At the r2SCAN level, FeCa2Ge2 in C2/m shows an iron electric field gradient (Vzz) of 1.73 ×10²¹ V/m² and a quadrupole asymmetry parameter for iron of 0.84. At the r2SCAN level, LaCoAl4Si2 in P4/mmm shows a La 5d partial density of states at the Fermi level per eV per La atom of 0.26, a La 4f partial density of states at the Fermi level per eV per La atom of 0.14, a Co 3d partial density of states at the Fermi level per eV per Co atom of 0.11, an Al 3p partial density of states at the Fermi level per eV per Al atom of 0.14 and a Si 3p partial density of states at the Fermi level per eV per Si atom of 0.18.